Simulation summary

## hydrogen-covered AlN(0001̄), reaction GeH4(g) + H* → GeH3* + H2(g) (exchange with a surface group; the molecule's Ge atom gives one of its own H atoms to the leaving group, and takes the surface's) at a surface N atom, θ(H) = 3/4 of atop sites, 1.00 nm² surface cell
HSE06-D3(BJ)//r²SCAN+rVV10 results
remark: not checked against measurements; a lower path may exist
forward barrier relative to an intermediate: 3.18 eV
energy of the activated complex with the isolated reactants taken as zero: 2.45 eV
reverse barrier from the adsorbed products: 2.65 eV

## amorphous Si₂N₂O with 1.7 × 10¹⁴ NH₂/cm², 3.4 × 10¹⁴ OH/cm² and 3.4 × 10¹⁴ NH/cm², etch step (*N)(*O)2Si(OH) + H2O(g) → (*N)(*O)Si(OH)2 + *OH (H2O breaking the Si-O back bond, with a neighbouring group of the surface as the proton's relay), surface Si with pre-reaction bonds to O of 1.62, 1.63 and 1.63 Å and to N of 1.71 Å, of which the 1.63 Å one breaks, lateral cell area 1.18 nm²
RPBE//r²SCAN+rVV10 results
remark: r2SCAN+rVV10 missed its lab check on barriers; a lower path may exist; its edge-sharing tetrahedra may be unusually reactive; one patch of a glass that a learned potential made; one site of one small amorphous model; the surface is metastable, as it has a lower form
barrier height ΔE‡ above the adsorbed pre-reaction complex: 2.74 eV
transition-state energy minus the sum of the isolated reactant energies: 2.18 eV
reverse barrier height: 1.60 eV

## β-Si₃N₄(0001) surface with 6.0 NH₂ groups and 6.0 NH groups per nm², etch step (*N)2(*NH)GeF + HF(g) + H2O(g) → (*N)2GeF2···*NH2 + H2O(g) (HF adding across the Ge-N back bond (to *NH), with H2O as the proton's relay; Ge in place of the reacting Si atom), cell area 1.50 nm²
rev-vdW-DF2//r²SCAN+rVV10 results
remark: r2SCAN+rVV10 missed its lab check on barriers; a proton is already shared or passed in the adsorbed state
barrier height ΔE‡ above the adsorbed pre-reaction complex: 1.18 eV
overall Ea (max. rise from any state to a later one, incl. desorption): 1.23 eV

## (100) LiF, ligand transfer F* + CF3COOH → CF3COO* + HF, which hands CF3COO to a top Li atom (originally bonded to 5 F), 1.18 nm² supercell
HSE06-D3(BJ)//r²SCAN+rVV10 results
remark: r2SCAN+rVV10 missed its lab check on barriers; a lower path may exist; no saddle was found; the barrier may be largely the molecule's release from another site; the ligand ends on another atom
barrier height measured from the adsorbed state: 0.92 eV

## OH/H₂O-terminated GaN(0001) in a 3:1 ratio over all outermost Ga atoms, reaction O-H* + TiCl4 → O-TiCl3* + HCl (first ligand exchange), 1.05 nm² supercell
RPBE//r²SCAN+rVV10 results
remark: r2SCAN+rVV10 missed its lab check on barriers; a higher saddle may lie on the way; other bonds change too; the polar slab has an unscreened field; the saddle may be that of another motion
ΔE‡ (from the adsorbed state): 1.11 eV
ΔE‡ measured from the infinitely separated reactants: 1.23 eV
ΔE‡_rev, largest rise from a minimum to a saddle: 1.15 eV
effective energy barrier including the desorption step (largest climb from any state to any later state): 1.23 eV

## otherwise uncovered Si₀.₅Ge₀.₅(001)-2×1, commensurate with the silicon lattice at −2.0% strain, reaction PHC(CH3)3* → PC(CH3)3* + H* (decomposition of an adsorbed fragment; the group's H moves to a surface Ge atom that is three or more bonds from its site, and its P atom bonds to a surface Si atom that is two bonds from its site) at the two atoms of one dimer (Si-PHC(CH3)3 and Si-H), 2.36 nm² supercell
r²SCAN+rVV10 results
remark: this method missed its lab check on barriers; may be too high, as neighbouring dimers tilt alike at a saddle; one random arrangement of the alloy
forward reaction barrier, Ea,fwd: 1.01 eV
activation energy of the reverse reaction: 1.16 eV

## α-AlF3(01-12) at its fivefold site, ligand transfer F* + Al(C2H5)3 → C2H5* + AlF(C2H5)2, which hands C2H5 to a top Al atom (originally bonded to 5 F), 1.92 nm² cell
rev-vdW-DF2//r²SCAN+rVV10 results
remark: r2SCAN+rVV10 missed its lab check on barriers; a higher saddle may lie on the way; a lower path may exist
barrier height measured from the adsorbed state: 0.79 eV
relative energy of the transition state, with the separated reactants as zero: -1.11 eV
energy barrier of the back reaction from an intermediate: 0.18 eV

## β-ZrF₄ (100) facet, ligand transfer F* + B(CH3)3 → CH3* + BF(CH3)2, which hands CH3 to a top Zr atom (originally bonded to 6 F), 1.54 nm² supercell
ωB97M-V//r²SCAN+rVV10 results
remark: r2SCAN+rVV10 missed its lab check on barriers; a lower path may exist
barrier height measured from the adsorbed state: 0.47 eV
relative energy of the transition state, with the separated reactants as zero: 0.13 eV
reverse barrier from the adsorbed products: 0.25 eV
overall activation barrier including product desorption (maximum energy increase from any state to a subsequent one): 1.09 eV

## α-cristobalite SiO2(101) with 4.9 single silanols per nm², reaction O-Ge(OEt)3* + Te(SiMe3)2 → O-Ge(OEt)2(Te(SiMe3))* + SiMe3(OEt) (ligand swap with a co-reactant; following O-H* + Ge(OEt)4 → O-Ge(OEt)3* + EtOH; the grafted Ge is bonded to one O of the surface), 1.63 nm² cell
RPBE//r²SCAN+rVV10 results
remark: not checked against measurements
intrinsic activation energy (adsorbed state to transition state): 1.58 eV
energy of the activated complex with the isolated reactants taken as zero: 2.12 eV
reverse barrier from the adsorbed products: 2.29 eV
overall Ea (max. rise from any state to a later state, incl. desorption): 2.12 eV

## H-Ge(110) surface with each top Ge atom singly terminated, etch step (*Ge)(*GeH)2GeCl + H2O(g) → (*Ge)(*GeH)GeCl(OH) + *GeH2 (H2O breaking the Ge-Ge chain bond), cell area 1.36 nm²
r²SCAN+rVV10 results
remark: this method missed its lab check on barriers
barrier height ΔE‡ above the adsorbed pre-reaction complex: 2.46 eV
transition-state energy minus the sum of the isolated reactant energies: 2.22 eV
reverse barrier height: 1.02 eV

## Hf₂Si₂O₅N₂ glass, reaction Si-O + HBr → Si-Br + H-O of one molecule with one Si-O bond, at the bond with the lowest TS energy found
rev-vdW-DF2 on r²SCAN+rVV10 geometries results
remark: barely checked against measurements; a learned potential made the glass; probably about 0.2 eV too low, to judge by coupled cluster on molecules; the search is unsure in glasses with a metal; the molecule may have easier ways to react; the attacked bond doesn't fully break; includes the molecule's move from another atom, where it may react more easily
activation energy relative to the molecule's lowest-energy state next to the bond: 0.45 eV

## amorphous TiO2, reaction Ti-O + H2S → Ti-SH + H-O of one molecule with one Ti-O bond, at one 2.17 Å bond picked as typical, with the attacked Ti bonded to 6 O, and the leaving O to 3 Ti at angles of 102° and 112° to the bond
rev-vdW-DF2 on r²SCAN+rVV10 geometries results
remark: barely checked against measurements; a learned potential made the glass; other bonds change too; probably about 0.2 eV too low, to judge by coupled cluster on molecules; the search is unsure in glasses with a metal; next to no barrier is left with zero-point energy; the attacked bond doesn't fully break
activation energy relative to the molecule's lowest-energy state next to the bond: 0.09 eV

## Si(110), with one H on each top Si atom, etch step (*Si)(*SiH)2Si• + CHF3(g) → (*Si)(*SiH)2SiF + CHF2(g) (the dangling bond taking F from CHF3), 1.25 nm² cell
RPBE//r²SCAN+rVV10 results
remark: r2SCAN+rVV10 missed its lab check on barriers; semilocal DFT tends to lower or remove radicals' barriers
barrier height ΔE‡ above the adsorbed pre-reaction complex: 1.08 eV
transition-state energy minus the sum of the isolated reactant energies: 1.18 eV
reverse barrier from the adsorbed products: 1.37 eV
overall Ea (max. rise from any state to a later one, incl. desorption): 1.18 eV

## bare GaSb(110), reaction H2Se(g) → SeH* + H* (dissociative adsorption; SeH goes to the Ga atom and H to the Sb atom) at two bonded surface atoms (bare Ga and bare Sb), 1.58 nm² supercell
r²SCAN+rVV10 results
remark: this method missed its lab check on barriers
ΔE‡ (from the adsorbed state): 0.84 eV
ΔE‡ measured from the infinitely separated reactants: 0.02 eV
activation energy of the reverse reaction: 0.98 eV

## bare GaAs(110) slab, etch step CH2F2(g) → CH2F (on 1 As) + F (on 1 Ga) (CH2F2 breaking its C-F bond), cell area 1.35 nm²
rev-vdW-DF2//r²SCAN+rVV10 results
remark: not checked against measurements
barrier height ΔE‡ above the adsorbed pre-reaction complex: 0.84 eV
transition-state energy minus the sum of the isolated reactant energies: 0.57 eV
reverse barrier height: 1.42 eV
overall energy barrier (largest rise from any state to a later one): 0.84 eV

## clean (100) surface of MgO, ligand transfer O* + WOF4 → O-WOF3* + F*, which hands F to a top Mg atom (originally bonded to 5 O), 1.41 nm² supercell
rev-vdW-DF2//r²SCAN+rVV10 results
remark: not checked against measurements; a higher saddle may lie on the way; the saddle may be that of another motion
barrier height measured from the adsorbed state: 2.26 eV
relative energy of the transition state, with the separated reactants as zero: -0.15 eV
activation energy of the reverse reaction: 0.05 eV

## adsorbate-free TiN(100), reaction Ta(NMe2)5 → Ta(NMe2)4* + NMe2* (dissociative adsorption), 1.16 nm² supercell
r²SCAN+rVV10 results
remark: this method missed its lab check on barriers; crowded by its periodic images; its electronic state is in doubt; the path was followed in a higher electronic state
ΔE‡ (from the adsorbed state): 0.38 eV
ΔE‡ measured from the infinitely separated reactants: -1.61 eV
activation energy of the reverse reaction: 0.26 eV
overall energy barrier (largest rise from any state to a later one): 0.38 eV

## Si₂₂C₂₂O₃₃H₆₆ supercell representing low-k OSG (SiCOH) with one terminal methyl per Si, reaction Si-CH3 + H2S → Si-SH + CH4 of one molecule with one Si-CH3 bond, at the bond with the lowest TS energy found
r²SCAN on r²SCAN+rVV10 geometries results
remark: barely checked against measurements; the glass is a bond-switching model; probably about 0.2 eV too low, to judge by coupled cluster on molecules
activation energy relative to the molecule's lowest-energy state next to the bond: 2.19 eV

## hydroxylated (0001) surface of α-Al₂O₃ with a bridging OH density of 15.3 nm⁻², reaction O-H* + MgCp2 → O-Mg(C5H5)* + CpH (first ligand exchange), 1.37 nm² supercell
ωB97M-V//r²SCAN+rVV10 results
remark: r2SCAN+rVV10 missed its lab check on barriers; a higher saddle may lie on the way
activation energy (largest minimum-to-saddle rise): 0.84 eV

## monoclinic HfO₂(1̄11) bearing 2.3 terminal OH and 2.3 bridging OH per nm² (hydroxylated), reaction O-TiCl3* + H2O → O-TiCl2(OH)* + HCl (co-reactant's ligand exchange; following O-H* + TiCl4 → O-TiCl3* + HCl; the grafted Ti is bonded to two O of the surface), cell area 1.31 nm²
RPBE//r²SCAN+rVV10 results
remark: r2SCAN+rVV10 missed its lab check on barriers; a higher saddle may lie on the way; the barrier may be largely the molecule's release from another site; the saddle covers only part of the step
intrinsic activation energy (adsorbed state to transition state): 1.13 eV
energy of the activated complex with the isolated reactants taken as zero: 0.34 eV

## hydrogen-terminated 4H-SiC(112̄0) surface, reaction SiH2Cl2(g) + H* → SiH2Cl* + HCl(g) (exchange with a surface group; the molecule's Si atom gives one of its own H atoms to the leaving group, and takes the surface's) at a surface Si atom, cell area 1.07 nm²
r²SCAN+rVV10 results
remark: not checked against measurements; a lower path may exist
intrinsic activation energy (adsorbed state to transition state): 2.70 eV
energy of the activated complex with the isolated reactants taken as zero: 2.39 eV
reverse barrier from the adsorbed products: 1.72 eV
overall Ea (max. rise from any state to a later state, incl. desorption): 2.70 eV

## W(110), with half a layer of O in threefold hollows (2×1), reaction InMe3 → InMe2* + Me* (dissociative adsorption), 1.13 nm² cell
r²SCAN+rVV10 results
remark: this method missed its lab check on barriers; a barrierless path may exist
ΔE‡ (from the adsorbed state): 0.01 eV
ΔE‡ measured from the infinitely separated reactants: -0.89 eV
activation energy of the reverse reaction: 1.00 eV
overall energy barrier (largest rise from any state to a later one): 0.01 eV

## bare Pt(111) surface, reaction MoO2Cl* → MoO2* + Cl* (further dissociation; following MoO2Cl2 → MoO2Cl* + Cl*; the grafted Mo is bonded to three Pt of the surface), 1.07 nm² supercell
RPBE//r²SCAN+rVV10 results
remark: not checked against measurements; its electronic state is in doubt
activation energy (largest minimum-to-saddle rise): 0.73 eV
ΔE‡_rev, largest rise from a minimum to a saddle: 0.06 eV

## bare Cu(100) surface, reaction WCl5 → WCl4* + Cl* (dissociative adsorption), 1.01 nm² supercell
rev-vdW-DF2//r²SCAN+rVV10 results
remark: r2SCAN+rVV10 missed its lab check on barriers
ΔE‡ (from the adsorbed state): 0.24 eV
ΔE‡ measured from the infinitely separated reactants: -2.22 eV
activation energy of the reverse reaction: 0.20 eV